Computed values

r²SCAN+rVV10 predicts that the reaction Si-O + HBr → Si-Br + H-O of one molecule with one Si-O bond in vitreous SiO$_{2}$ (in the cleavage product of an individual 1.64 Å Si–O bond chosen for a low-lying transition state, target Si bearing 4 O, departing O shared by 2 Si, bridging angle 128°) (remark: a learned potential made the glass) has a r(Si_attacked–O_leaving) of 2.96 angstrom, a d(Si–Br) between the attacked atom and the Br from the molecule of 2.24 angstrom, a distance between the attacking molecule's bromine and the transferring hydrogen of 2.66 angstrom and a separation between the departing oxygen and the hydrogen being transferred of 0.96 angstrom.
HSE06 on r²SCAN geometries gives a Zn atom (bonded to 4 O; 2.33 Å from the defect) at interstitial H (charge +1; as a hydroxyl; nearest metals Zn at 2.3 Å, In at 2.5 Å, Zn at 2.8 Å, In at 2.9 Å and Zn at 3.1 Å) in InGaZnO$_{4}$ quenched into the amorphous state at 270 K ps⁻¹ (remark: such values missed their lab check; a learned potential made the glass) a zinc-67 quadrupolar coupling C_Q of 19.9 MHz.
r²SCAN+rVV10//rev-vdW-DF2 predicts that SiH$_{3}$SiH$_{2}$ adsorbed on Ru(0001) with an O precoverage of 5.9 nm⁻² (periodic surface cell of 1.02 square nanometres) (remark: the same calculation in rev-vdW-DF2 missed its lab check on clean surfaces; an adsorbate has partly split; an adsorbed state may be short-lived) has an E$_{ads}$ − E$_{ads}$(clean surface), positive if weaker of 1.13 eV.
r²SCAN+rVV10 predicts that (cyclopentadienyl)trimethoxohafnium adsorbed on a full inhibitor layer of bis(dimethylamino)dimethylsilane (bound by SiMe2(NMe2)2 + H* → SiC4H12N* + C2H7N; 1.7 per nm²), less one molecule per cell, on amorphous HfO$_{2}$ surface bearing 6.7 OH groups per nm² (1.19 nm² periodic slab model) (remark: one patch of a glass that a learned potential made) has a shortest O–Hf distance between the molecule and the surface (O in the molecule, Hf in the surface) of 2.28 angstrom, a shortest Hf–O distance between the molecule and the surface (Hf in the molecule, O in the surface) of 2.21 angstrom, a Hf height of the precursor above the pristine layer's top heavy atom of -2.6 angstrom and a net molecular charge in the adsorbed state (Bader partitioning) of 0.00 e.
r²SCAN + T-matrix and Boltzmann transport predicts that F$_{Si}$ in silicon (Si) (1×10²⁰ cm⁻³ defects in the +1 charge state, F displaced from the lattice site on relaxation, without phonon–carrier scattering) (remark: this method missed its lab check on dopants that give free carriers; rough, as an atom is too loosely held to be harmonic) has an average phonon-defect scattering rate at 1 THz of 4.1 ns⁻¹, an average phonon-defect scattering rate at 1.5 THz of 700 ns⁻¹, an average phonon-defect scattering rate at 2 THz of 43 ns⁻¹, an average phonon-defect scattering rate at 3 THz of 180 ns⁻¹, an average phonon-defect scattering rate at 4 THz of 150 ns⁻¹ and an average phonon-defect scattering rate at 6 THz of 190 ns⁻¹.
r²SCAN on r²SCAN+rVV10 geometries gives the adsorbed product of the step OH* + EtSH → SEt* + H2O on hydroxylated α-Al$_{2}$O$_{3}$(0001) surface with 15.3 bridging OH groups per nm² (surface coverage 0.73 nm⁻²) (remark: the product may have lower forms) a vacuum level with the adsorbate relative to that of the adsorbate-free surface of 0.49 eV.